DFT results

When Cl diffusion along the Rh(111)/N-terminated TiN(111) coincidence interface (surface cell ratio 16:13, misorientation 13.9°, ε1 = -0.4% and ε2 = -0.4% in TiN) is calculated with RPBE (remark: the same calculation in r2SCAN missed its lab check; an idealized interface), the E_m of the substitutional Cl–Rh vacancy pair along [-101] is 1.67 eV and the E_m of the substitutional Cl–Rh vacancy pair along [1-21] is 1.67 eV.